Computed values

| Compound | Symmetry | Case | Method | Remark | Result |
|---|---|---|---|---|---|
| the gas-phase dissociative ionization e⁻ + LaCl3(NHMe2) → LaCl2(NHMe2)⁺ + Cl + 2 e⁻ | - | - | CCSD(T)//ωB97X-D3(BJ) | not checked against measurements | thermochemical onset at 0 K 10.65 eV |
| H-Ge(111) surface with each top Ge atom singly terminated | - | etch step (*Ge)3GeH + F(g) → (*Ge)3Ge• + HF(g) (F• taking H), 1.25 nm² cell | rev-vdW-DF2//r2SCAN+rVV10 | not checked against measurements; a state is metallic, and so sensitive to the k-mesh | E(adsorbed products) − E(separated reactants) -3.44 eV; desorption energy E_des of the volatile product 0.32 eV |
| α-cristobalite SiO2(101) with 4.9 single Si-OH groups per nm² | - | reaction O-InEt2* + O3 → O-InEt(OOOEt)* (oxidant's insertion; following O-H* + InEt3 → O-InEt2* + C2H6; the grafted In is bonded to one O and one OH of the surface), 1.63 nm² cell | r2SCAN+rVV10 | not checked against measurements; an electron probably moves on adsorption; its electronic state is in doubt; one determinant describes ozone poorly; the surface has already gained unpaired spins | barrier height referenced to the adsorbed state 0.16 eV |
| product adduct Ta(N(CH3)2)Br4···Al(N(CH3)2)2Br of the gas-phase ligand exchange between TaBr5 and Al(N(CH3)2)3 | - | singlet | ωB97M-V//ωB97X-D3(BJ) | not checked against measurements | enthalpy minus the summed enthalpies of the isolated reactants, all at 298 K -223.1 kJ mol⁻¹ |
| gas-phase reaction TaMe5 + NH3 → TaMe4(NH2) + CH4 | - | - | transition-state theory on CCSD(T)//PBE0-D3(BJ) | not checked against measurements; the barrier from the reactants' complex may be much higher | log10 of the pseudo-first-order rate constant in s⁻¹ at 100 Pa of co-reactant and 200 °C -2.5; log10 of the pseudo-first-order rate constant in s⁻¹ at 100 Pa of co-reactant and 300 °C -1.7; log10 of the pseudo-first-order rate constant in s⁻¹ at 100 Pa of co-reactant and 400 °C -1.1 |
| a-InGaZnO (In:Ga:Zn = 1:1:4) | - | O atom (bonded to 1 In, 1 Ga and 2 Zn; 3.82 Å from the defect) at an O vacancy holding one H (charge +1; as H on metal; the missing O was bonded to 2 Ga and 2 Zn; nearest metals Ga at 1.8 Å, Ga at 1.9 Å, Zn at 2.5 Å, Zn at 2.7 Å and Zn at 3.3 Å) | DFT (r2SCAN) | not checked against measurements; a learned potential made the glass; includes a lasting rearrangement of the glass; without the cell's charged background, about 0.2 eV higher per unit of positive charge; with the core hole its sign may differ | O 1s BE shift (initial state only) vs. mean O BE of the defect-free film 0.25 eV; O 1s binding energy shift in the initial-state approximation, relative to the same atom without the defect -0.19 eV |
| the gas-phase protolysis SiHF(CH3)2 + HF → SiHF2CH3 + CH4 | - | - | ωB97M-V//ωB97X-D3(BJ) | - | ΔH of reaction at 298 K -151.3 kJ mol⁻¹; ΔG of reaction at 100 °C and 1 bar -149.6 kJ mol⁻¹; ΔG of reaction at 200 °C and 1 bar -148.7 kJ mol⁻¹; ΔG of reaction at 300 °C and 1 bar -147.7 kJ mol⁻¹; ΔG of reaction at 400 °C and 1 bar -146.4 kJ mol⁻¹ |
| a-GaZnO (Ga:Zn = 1:5) | - | Ga atom (bonded to 4 O at 1.81 to 1.94 Å), defect-free, quenched sample 4 | r2SCAN with semicore states | such values missed their lab check; a learned potential made the glass | ⁷¹Ga NMR quadrupolar coupling parameter C_Q 23.3 MHz |
| the aqueous cleavage of the Hf-O bond of Hf(OH)3-OY(OH)2(H2O) (a cluster model of doped or mixed HfO2) by HF with H3O⁺ | - | 3 further explicit waters, etchant at 1 mol/L, its parts already together, a path on which the metal first binds the new group | ωB97M-V/C-PCM//B3LYP-D4 | this method missed its lab check; in ωB97M-V/SMD it lies below a neighboring minimum, so is no barrier from that side; includes the metal's uptake of water; the metal may hold too few waters; forms with a further bridge, which can be much lower, were left out | free energy of the hydrogen-transfer transition state TS2 with respect to the isolated reactants at 25 °C -247.1 kJ mol⁻¹; Gibbs free energy of TS3 (Hf-O bond cleavage) relative to the separated reactants at 25 °C -241.2 kJ mol⁻¹ |
| PtAl2 | #225 | phosphorus interstitial migration, at rest P takes a site of Pt and pushes that atom out, under 1 bar of P2, as if the solution stayed dilute and no compound formed | PBEsol + harmonic transition-state theory on rescaled r2SCAN geometries and vibrations | not checked against measurements; the lowest interstitial has a host atom off its site, which may take a high barrier to reach; in the undisturbed crystal it would dissolve less, bind to vacancies much more strongly and perhaps move faster; reaching this path from the most stable site may cost more; beyond the dilute limit, so only a formal value | log10 permeability in atoms/(m·s) at 100 °C 6.6; log10 permeability in atoms/(m·s) at 400 °C 11.8; log10 permeability in atoms/(m·s) at 800 °C 14.3 |
| a-InGaZnO (In:Ga:Zn = 1:3:2) | - | Ga atom (bonded to 4 O; to 6 O without the defect; 2.25 Å from the defect) at an O vacancy with one H 2.5 Å away (charge -1; as H on metal; the missing O was bonded to 2 In, 1 Ga and 1 Zn; the metals nearest to the vacant site are In at 1.8 Å, In at 1.9 Å, Ga at 2.3 Å, Zn at 2.5 Å and Zn at 3.7 Å) | DFT (r2SCAN) | such values missed their lab check; a learned potential made the glass; metals trap two of the electrons, and in HSE06 such forms are almost never as stable as charge +1 | ⁷¹Ga NMR quadrupolar coupling parameter C_Q 29.8 MHz; electric field gradient asymmetry parameter 0.04 |
| a-InZnO (In:Zn = 1:2) | - | O atom (bonded to 4 In; 3.48 Å from the defect) at an O vacancy holding two H (charge +2; as one H on metal and a hydroxyl; the missing O was bonded to 2 In and 2 Zn; nearest metals In at 2.1 Å, Zn at 2.1 Å, Zn at 2.4 Å, In at 2.8 Å and Zn at 3.0 Å) | DFT (r2SCAN) | not checked against measurements; a learned potential made the glass; without the cell's charged background, about 0.2 eV higher per unit of positive charge; with the core hole its sign may differ | O 1s BE shift (initial state only) vs. mean O BE of the defect-free film 0.18 eV; O 1s binding energy shift in the initial-state approximation, relative to the same atom without the defect 0.09 eV |
| Pt(111)-(2×2) with 0.25 ML of O in fcc sites | - | C atom (in C9H9O3Ru; bonded to 2 H and C, and to Pt of the surface) of the adsorbed product of the step Ru(dmbd)(CO)3 → C9H9O3Ru* + H* (Ru(dmbd)(CO)3 dissociates at a C-H bond of one of the diene's methyls; dmbd = 2,3-dimethylbutadiene), coverage 0.94 per nm² | r2SCAN on r2SCAN+rVV10 geometries | the program warned about the relaxation's electronic state; the product may have lower forms | Bader atomic charge q(C) in the electronic ground state -0.05 e; Q_Bader of C (final state, incl. core-hole charge) -1.08 e; number of electrons gained by the adsorbate on core-hole formation from Bader analysis, which overestimates the charge transfer 0.87 |
| GaN | - | vacancy–tin complex (V_Ga–Sn_Ga), in its lowest form at each charge | DD-r2SCAN | not checked against measurements | relaxation volume (charge state -2, electron reservoir at the VBM) 8.7 Å3; charge-state -2 relaxation volume, Fermi level pinned to the conduction band edge -3.3 Å3; rate of change of the formation energy with equibiaxial tensile strain in (001), charge -2, Fermi level at the top of the valence band -181 meV/%; strain sensitivity of the defect formation energy under [100] uniaxial tensile stress, signed minimum over orientations (q = -2, Fermi level at VBM) -61 meV/%; formation energy change per unit tensile strain under [100] uniaxial stress, highest value over orientations, q = -2, EF at the valence band maximum -60 meV/% |
| fluorite CaF2 | - | lanthanum–lanthanum complex (La_Ca–La_Ca), in its lowest form at each charge | DD-r2SCAN | the supercell may bias an open shell's anisotropy; not checked against measurements | lowest of the three principal elastic dipole components, charge +1, Fermi level pinned to the VBM (positive = lattice dilation) 10.7 eV; intermediate principal component of the defect elastic dipole in charge state +1, Fermi energy at the valence-band maximum, positive for a defect that expands the host 12.9 eV; largest principal value of the elastic dipole tensor in charge state +1 with the Fermi level at the VBM (positive for lattice expansion) 15.0 eV |
| Ag | Fm-3m | in tension along [211], other stresses relaxed | DFT (r2SCAN) | not checked against measurements; approximate; only a few wavevectors were tested | Cauchy stress at the first lattice instability (elastic type) 4.94 GPa; tensile engineering strain at first instability 7.6 % |